Calculated properties

r²SCAN+rVV10 gives a free-standing (011) film of 8 cation layers cut from polar orthorhombic (Pca21) Hf0.5Zr0.5O2 (polar axis c, Hf and Zr in alternate planes, at -1.5% biaxial strain, bare) (remark: not checked against measurements; it may have no barrier to the lower form; only metastable) a ⟨d_M–O⟩ for μ_2-O at the positive polar surface of 2.00 angstrom, a mean net Bader charge of O coordinated to 2 metal atoms at the positive polar face of -1.27 e, a ⟨d_M–O⟩ for μ_3-O at the positive polar surface of 2.13 angstrom and a mean net Bader charge of O coordinated to 3 metal atoms at the positive polar face of -1.32 e.